Calculated properties

Formula, Space group, System, Functional, Remark, Result
a-InGaZnO4 at a low density of 5.53 g/cm³, -, "In atom (neighbours O at 2.11, 2.15, 2.18, 2.21, 2.21 and 2.24 Å; nearest metal Ga at 2.94 Å; 4.65 Å from the defect) at an O vacancy (charge +1; the missing O was bonded to 2 Ga and 3 Zn; nearest metals Ga at 1.6 Å, Zn at 2.3 Å, Zn at 2.4 Å, Ga at 2.4 Å and Zn at 2.4 Å)", r2SCAN, a learned potential made the glass; this form is never the stable one in HSE06, net s spin on the atom (in its PAW sphere) 0.003 electrons; net p spin on the atom (in its PAW sphere) 0.001 electrons; net d spin on the atom (in its PAW sphere) 0.001 electrons
"amorphous multicomponent oxide with In, Ga and Zn cations in a mole ratio of 1:3:6", -, "O atom (bonded to 1 In and 3 Zn; 3.33 Å from the defect) at an O vacancy (charge 0; the missing O was bonded to 4 Zn; nearest metals Zn at 1.6 Å, Zn at 1.7 Å, Zn at 1.8 Å, Zn at 1.9 Å and Zn at 2.7 Å)", HSE06 on r2SCAN geometries, such values missed their lab check; a learned potential made the glass, quadrupole coupling C_Q of ¹⁷O -4.20 MHz
(101) surface of α-cristobalite SiO2 with 4.9 NH2 groups per nm², -, "band of the antisymmetric N-H stretch of weakly hydrogen-bonded NH2 bonded to Si (3 modes per cell) at the reacting site before the step N-H* + Hf(NEtMe)4 → N-Hf(NEtMe)3* + HNEtMe, 1.6 nm² cell", r2SCAN+rVV10, such values missed their lab check in r2SCAN+rVV10; one of several forms of this termination, harmonic wavenumber (intensity-weighted mean) 3599 cm-1; harmonic wavenumber with D in place of H 2647 cm-1
gas-phase dissociation TiCpMe2⁻ → TiMe2 + Cp⁻, -, -, ωB97M-V//ωB97X-D3(BJ), not checked against measurements, dissociation energy at 0 K 2.95 eV
"third transition state in the aqueous cleavage of the In-O bond of In(OH)2(H2O)-OSn(OH)3 (a cluster model of an oxide of In, Ga, Zn or Sn, such as IGZO or ITO) by HF2⁻", -, "3 further explicit waters, etchant at 1 mol/L, a path on which the metal first binds the new group; at this point: In-O breaks", ωB97M-V/SMD//B3LYP-D4, -, In-O Wiberg bond order (bond to the leaving group) 0.06; intrinsic atomic orbital charge on the central In 1.63 e; intrinsic atomic orbital charge on the leaving O -0.89 e
4H-SiC, -, "chromium atom occupying a silicon lattice site, in its lowest form at each charge", r2SCAN, not checked against measurements, "relaxation volume (charge -1, Fermi level at the valence band top) 4.8 Å³; relaxation volume (charge -1, Fermi level at the conduction band bottom) 4.4 Å³; slope of the formation energy with tensile biaxial strain in the (001) plane (charge -1, Fermi level at the valence band top) -128 meV/%; slope of the formation energy with tensile strain under uniaxial stress along [100] (charge -1, Fermi level at the valence band top, minimum over orientations) -79 meV/%; slope of the formation energy with tensile strain under uniaxial stress along [100] (charge -1, Fermi level at the valence band top, maximum over orientations) -37 meV/%"
gaseous WF3Cl⁻, -, anion of: chlorotrifluorotungsten, ωB97M-V//ωB97X-D3(BJ), -, ground-state spin multiplicity 2
TaN, "P-62m, #189", "O bound to the N vacancy, O next to 5 Ta, including the vacancy's formation, O taken from H2O with release of H2, removed N referred to the pure element", PBEsol on rescaled r2SCAN geometries, not checked against measurements, solution energy (without zero-point energy) 2.15 eV; solution energy (with zero-point energy from r2SCAN) 1.94 eV
the gas-phase dissociation RuI2(CO)3⁺ (rearranged) → RuI2(CO)2 + CO⁺, -, -, ωB97M-V//ωB97X-D3(BJ), not checked against measurements, dissociation energy at 0 K 7.21 eV
gaseous TeF2⁻, -, "doublet, anion of: tellurium difluoride", ωB97X-D3(BJ), -, zero-point energy 0.067 eV
otherwise H-covered Si(110), -, "reaction GeCl4(g) → GeCl3* + Cl* (dissociative adsorption) at two bonded surface atoms (bare Si and bare Si), 1.25 nm² cell", transition-state theory on rev-vdW-DF2//r2SCAN+rVV10, r2SCAN+rVV10 missed its lab check on barriers, "log10 of the rate constant of crossing the barrier in s⁻¹ (from the adsorbed state, 800 °C) 12.0; log10 of the rate constant of crossing the barrier in s⁻¹ (from the adsorbed state, 1000 °C) 12.0"
"silicon-doped zinc blende Al0.75Sc0.25N, 6.25% of cation sites, with vacancy compensation on 2.08% of cation sites", -, "stress-free, one quasi-random Al32Sc12Si3N48 cell", r2SCAN+rVV10, -, mean Bader charge of Al 2.48 e; mean Bader charge of Sc 1.87 e; mean Bader charge of Si 3.14 e; mean Bader charge of N -2.32 e
decomposition of surface-bound CCCCHO to surface-bound CCCCO and hydrogen adatom on Mo(110), -, -, harmonic transition-state theory on r2SCAN+rVV10//rev-vdW-DF2, the same calculation in rev-vdW-DF2 missed its lab check on barriers, "log10 of the forward rate constant in s⁻¹ (200 °C) 1.2; log10 of the forward rate constant in s⁻¹ (300 °C) 3.4; log10 of the forward rate constant in s⁻¹ (400 °C) 4.9; log10 of the backward rate constant in s⁻¹ (300 °C, per site at unit coverages) 4.7"
fourth transition state in the aqueous cleavage of the Si-Sn bond of SiH3-SnH3 (a cluster model of SiGeSn) by F⁻, -, "3 further explicit waters, etchant at 1 mol/L, associative path; at this point: H transfer", ωB97M-V/SMD//B3LYP-D4, -, intrinsic atomic orbital charge on the central Si 1.06 e; intrinsic atomic orbital charge on the leaving Sn 0.21 e
Pd, "Fm-3m, #225", "glide on (111) with slip vector 1/6[11-2], under 3% compressive strain along the plane's normal, counting the work against that constant stress", RPBE on r2SCAN geometries, not checked against measurements, unstable stacking fault energy (relaxed only along the normal) 272 mJ/m²; fault energy after the whole slip (relaxed only along the normal) 165 mJ/m²
"one Cu atom on free-standing pristine monolayer MoS2 in the 1H phase, under 4% biaxial tension", -, -, HSE06+rVV10 on r2SCAN+rVV10 geometries, not checked against measurements, barrier to pass through the sheet from where it lands 2.61 eV
gas-phase dissociation tBu-dad → (CH3)2CNCHCHNC(CH3)3 + CH3, -, "parent molecule: 1,4-di-tert-butyl-1,4-diazabutadiene", ωB97M-V//ωB97X-D3(BJ), not checked against measurements, bond dissociation energy at 0 K 2.86 eV
the gas-phase dissociative ionization e⁻ + GaCl2(StBu) → GaCl(StBu)⁺ + Cl + 2 e⁻, -, -, B2GP-PLYP-D3(BJ)//ωB97X-D3(BJ), not checked against measurements, thermochemical threshold energy at 0 K 11.17 eV
gas-phase ligand exchange Pt(MeCp)(CH3)3 + AlCl3 → Pt(CH3)3Cl + Al(MeCp)Cl2, -, -, PBE0-D3(BJ)//ωB97X-D3(BJ), not checked against measurements, "transition-state enthalpy at 298 K (relative to the separated reactants, singlet path, step 1 of 2) -32.1 kJ/mol"
gaseous InH3(OH2), -, name: aquatrihydridoindium, ωB97X-D3(BJ), -, zero-point energy 1.154 eV; lowest harmonic wavenumber 115 cm-1; highest harmonic wavenumber 3925 cm-1
the aqueous equilibrium [Pb(H2O)6]²⁺ + C2H4NO2⁻ ⇌ [Pb(C2H4NO2)(H2O)3]⁺ + 3 H2O, -, "ligand, in any protonation state: glycinate", ωB97M-V/C-PCM//B3LYP-D4 with no outer waters, the same calculation in ωB97M-V/SMD missed its lab check, log10 of the binding constant at 25 °C 17.6
"a rearranged form of fluorinated rutile TiO2(110), with terminal F and bridging F, after adsorbing 7.0 HF per nm²", -, 1.15 nm² cell, r2SCAN+rVV10, "a rebuilt layer, which a real surface needn't reach; sensitive to the slab's thickness", "mean Bader charge before the modification (surface Ti bonded to 1 F of the added atoms) 2.39 e; mean Bader charge after the modification (surface Ti bonded to 1 F of the added atoms) 2.41 e; mean length of the intact back bonds to F, O before the modification (surface Ti bonded to 1 F of the added atoms) 1.987 Å; mean length of the intact back bonds to F, O after the modification (surface Ti bonded to 1 F of the added atoms) 1.932 Å"
electron-impact ion-pair formation from gas-phase CuCl(NH3) producing CuCl⁻ and NH3⁺, -, -, ωB97M-V//ωB97X-D3(BJ), not checked against measurements, thermochemical threshold energy at 0 K 10.57 eV
β-Si3N4(0001) with 6.0 NH2 and 6.0 NH per nm², -, "surface N atom (bonded to H and Si, and to Zr of the adsorbate; accepting an H bond from N; 0.1 Å above the adsorbate-free surface's top heavy atom) beside the adsorbed product of the step N-H* + Zr(NMe2)4 → N-Zr(NMe2)3* + HNMe2, coverage 0.67 per nm²", HSE06 ΔSCF on r2SCAN+rVV10 geometries, "its lab check passed, but had no case like this; the product may have lower forms", "core-level N 1s binding energy (from the vacuum level of the adsorbate-free surface, calibrated to one measured line) 400.17 eV; core-level N 1s binding-energy shift (relative to the substrate's own line) -0.27 eV"
decomposition of surface-bound CH2CHCH(CH2)O to surface-bound CH2CH(O)CHCH and hydrogen adatom on Ir(111), -, -, r2SCAN+rVV10//rev-vdW-DF2, not checked against measurements, reaction energy (each species adsorbed separately) -0.06 eV
reaction Ni(CO)4(g) + SiH3CH3(g) → NiSi(s) + 4 CO(g) + H2(g) + CH4(g), -, -, optB88-vdW//rev-vdW-DF2, "this method missed its lab check, putting depositions too far uphill", electronic reaction energy 1.48 eV; reaction free energy with each gas at 1 bar (200 °C) -1.09 eV; reaction free energy with each gas at 1 bar (300 °C) -1.59 eV; reaction free energy with each gas at 1 bar (400 °C) -2.08 eV
ZrBi, "Cmcm, #63", "r2SCAN structure, axes a < b < c", r2SCAN + Boltzmann transport with a constant relaxation time, this method missed its lab check on Hall coefficients for a constant mean free path, ordinary weak-field Hall coefficient at 295 K (negative if electron-like) (field along a) -5.10 ×10⁻¹⁰ m³/C; ordinary weak-field Hall coefficient at 295 K (negative if electron-like) (field along b) 6.26 ×10⁻¹⁰ m³/C; ordinary weak-field Hall coefficient at 295 K (negative if electron-like) (field along c) 0.118 ×10⁻¹⁰ m³/C; ordinary weak-field Hall coefficient at 295 K (negative if electron-like) (averaged over directions) 0.424 ×10⁻¹⁰ m³/C
the gas-phase reaction Ba(tfac)2 → Ba(tfac) + tfac, -, tfac: trifluoroacetylacetonato, ωB97M(2)//PBE0-D3(BJ), not checked against measurements, bond dissociation enthalpy at 298 K 500.5 kJ/mol
free-standing WSi2N4 monolayer with an W adatom, -, -, dielectric-dependent range-separated hybrid r2SCAN, such values missed their lab check, transition level above valence band (+1/0) 1.28 eV; transition level below conduction band (+1/0) 1.98 eV; transition level relative to the vacuum level (+1/0) -4.51 eV; transition level above valence band (0/-1) 2.45 eV; transition level below conduction band (0/-1) 0.81 eV; transition level relative to the vacuum level (0/-1) -3.34 eV
gaseous ZnCl2(PMe3), -, name: dichloro(trimethylphosphine)zinc, binary-encounter-Bethe (BEB) theory on Hartree-Fock orbitals with an ωB97M-V threshold, not checked against measurements, total electron-impact ionization cross section at 10 eV 0.0750 Å²; total electron-impact ionization cross section at 12 eV 0.650 Å²; total electron-impact ionization cross section at 15 eV 2.88 Å²; total electron-impact ionization cross section at 20 eV 7.31 Å²; total electron-impact ionization cross section at 30 eV 13.8 Å²; total electron-impact ionization cross section at 50 eV 19.3 Å²
GaN, -, "tantalum atom occupying a gallium lattice site, charge +2", r2SCAN, -, Bader charge of N (mean over 4 atoms 1.9 Å from the defect's centre) -1.60 e; Bader charge of N (one atom 3.2 Å from the defect's centre) -1.62 e; Bader charge of Ga (mean over 3 atoms 3.2 Å from the defect's centre) 1.62 e; Bader charge of Ga (mean over 9 atoms 3.3 Å from the defect's centre) 1.62 e
As DB (backed by 2 Ga) near the Al2O3/GaAs(001) interface (As-terminated GaAs), -, "0.7 Å into the GaAs from interface 1, the upper As-terminated (001) face of GaAs against Al2O3, total charge 0, reaction: among the atoms of As• + HF, a step that breaks As-As, O-Al and F-H and forms As-H, As-As and Al-F", r2SCAN, "one path at one site in one model; a more direct path may be much lower; may include a change elsewhere in the stack; the start was held apart, and is no minimum; not checked against measurements", forward barrier 0.30 eV